{"formula": "InPF6", "sg": "R-3", "case": "(10-10) surface", "xc": "r2SCAN", "surface formation energy [J/m^2]": 0.11}
{"formula": "monoclinic NaPt2Au3O6", "sg": "C2/m", "xc": "HSEsol", "atomic volume [Å^3/atom]": 12.8}
{"formula": "Ba4CoNb3O12", "sg": "R-3m", "xc": "r2SCAN", "bulk elastic modulus [GPa]": 145}
{"formula": "ZrNbSe", "sg": "P4/nmm", "xc": "r²SCAN+rVV10", "D_calc [g/cc]": 7.23, "cohesive energy per atom [eV per atom]": 6.11, "total density of states (TDOS) at EF [per eV per atom]": 0.535}
{"formula": "orthorhombic CaLaGa3O7", "sg": "Cmm2", "xc": "r2SCAN", "net spin moment [μ_B/atom]": 0.00}
{"formula": "trigonal HgMnTeO6", "sg": "P321", "xc": "r²SCAN+U", "atomic volume [Å^3/atom]": 11.9}
{"formula": "monoclinic FeAl8(AsO4)9", "sg": "C2", "xc": "r²SCAN+U", "atomic volume [Å^3/atom]": 13.8}
{"formula": "rhombohedral CmBN2", "sg": "R-3c", "xc": "r2SCAN", "D_calc [g/cc]": 9.95, "energy relative to the most stable decomposition products [meV atom⁻¹]": -4, "cohesive energy per atom [eV per atom]": 6.37}
{"formula": "monoclinic FeCoP2(10-1) surface", "sg": "P21/m", "case": "spin-restricted", "xc": "r2SCAN", "surface formation energy [J/m^2]": 1.84}
{"formula": "tetragonal Cu2SiO3", "sg": "P-42m", "xc": "HSE06", "calculated VBM–CBM gap [eV]": 3.32}
{"formula": "rhombohedral InSBr (indium thiobromide)", "sg": "R3m", "xc": "HSE06+D3", "remark": "without LO-TO splitting", "highest Γ-point phonon frequency [cm-1]": 290}
{"formula": "rhombohedral AuSn2Se4", "sg": "R-3m", "xc": "r²SCAN+rVV10", "D_calc [g/cc]": 7.40, "cohesive energy per atom [eV per atom]": 3.41, "total density of states (TDOS) at EF [per eV per atom]": 0.21}